Computed values

Compound, Symmetry, System, Method, Calculated band gap [eV]
InBi (indium bismuthide), P4/nmm, +1.6% isotropic strain within the (110) plane, DFT (LDA), 0.00
NiMnSb2O8, Cmmm, -, DFT-HSE06, 1.59
BiSb3P4Se4, P1, lattice fixed to that of BiSb3P4S4, rVV10, 0.34
antifluorite rubidium oxide, -, under 0.5 GPa pressure, DSH+SOC, 4.43